DFT results

Crystal; Method; Remark; Activation barrier with respect to the separately adsorbed reactants [eV]
surface reaction CH3C(O)CHC(CH2)O* + O* ⟶ CH2C(O)CHC(CH2)O* + OH* on the Ru(10-11) slab; rev-vdW-DF2; this method missed its lab check; 1.03
the reaction CH2C(C)O* + O* → CHC(C)O* + OH* on Mo(321); rev-vdW-DF2; this method missed its lab check; 1.29